Calculated properties

transition-state theory on r²SCAN+rVV10 gives the reaction MoOCl4 → MoOCl3* + Cl* at a full inhibitor layer of (dimethylamino)trimethylsilane (bound by SiMe3(NMe2) → SiC5H14N* + ½ H2; 2.0 per nm²) on clean W(110) (A = 1.48 nm², P = 10 Pa) (remark: not checked against measurements; other bonds change too; the inhibitors move aside, over an unknown barrier; with estimated vibrations) a log10(k_−1/s⁻¹) for the reverse step at 400 °C of 7.7.